First-principles data

## diamond-cubic Ge [Fd3̄m], (B(Ge) + S(Ge)) complex, at the measured lattice, charge 0, spin 1/2, about Cs symmetry, nucleus: Ge with 4 Ge at 2.42 to 2.44 Å, 2.42 Å from the atom with the most spin
PBEsol on HSE06 geometries results
remark: rough, as it's sensitive to the k-mesh; the isotropic part lacks core polarization
isotropic ⁷³Ge hyperfine constant: 1.03 MHz
anisotropic ⁷³Ge hyperfine coupling constant b (A∥ = a + 2b): -1.25 MHz